Simulation summary

r²SCAN run on RbPbIO6 (P6322), gap: own, wavelength: 589, thickness: 500 finished: calculated blueshift of the optical absorption onset from the electronic band gap = 0.86 eV, calculated Kane parameter E_p for the transition across the lowest direct bandgap = 0.02 eV, real refractive index (589 nm) = 1.86, birefringence Δn at 589 nm = 0.122
r²SCAN run on GdIrGe2 (Immm) (remark: the magnetic order is undecided) finished: largest site-resolved magnetic moment = 7.09 μB, saturation magnetization = 0.00 T, modulus of the electron spin polarization P(E_F) = 0.00 %, energy by which FM order is favored over the best competing order = -7 meV per magnetic atom
r²SCAN run on GaAsO4 (C2221), (110) slab finished: E_surf = 0.81 J/m²
r²SCAN run on Sr2La2Cr3SbO12 (C2/m) finished: average volume per atom = 12.0 Å^3/atom
r2SCAN with the gap of HSE06, with independent particles run on Al2Mo3O12 (R-3c) finished: maximum principal long-wavelength index of refraction = 1.85, Wemple–DiDomenico oscillator energy = 8.5 eV
PBEsol run on Pd7AuAs2 (I4/mmm) finished: electron-phonon-coupling-weighted log-average phonon energy = 11.5 meV, product λ⟨ω²⟩ of EPC constant and mean square phonon frequency = 62 meV²
r²SCAN run on Ag3SbO4 (P41) finished: average volume per atom = 13.9 Å^3/atom
r2SCAN+DMFT at 600 K with a fixed double counting run on Mn2Ga5 (P4/mbm) finished: T_vis of a 10 nm metal film from DMFT = 15 %, paramagnetic gap from the DMFT optics calculation = 0.0 eV, ∫σ_DMFT(ω)dω/∫σ_band(ω)dω for ħω below 0.5 eV = 74 %, DMFT absorption coefficient at 5000 nm = 24.0 per μm, 5000 nm optical reflectivity within DMFT = 81 %, solar-weighted absorptance of a smooth, flat surface from dynamical mean-field theory = 39.6 %
r²SCAN run on ScHf6N (C2/c), (001) slab finished: E_surf = 1.92 J/m²
r2SCAN+rVV10 run on Mg4CoNi2C5 (P-1), (001) slab finished: ionization energy = 3.46 eV
r2SCAN+rVV10 run on Ac5Sb4Te (Immm) finished: formation energy per atom = -1.59 eV per atom
r²SCAN run on loellingite FeAs2, (110) slab, no spin finished: E_surf = 1.66 J/m²